Sb_i in a-SiBCN:H (8% H), charge state 0, averaged over the lowest-energy site in each cell by r2SCAN (remark: the glass is a bond-switching model; the guest binds to a flaw of the glass in some cells; an electronic state is unsure) -> QTAIM charge of Sb 0.51 e, total magnetic moment 1 Bohr magnetons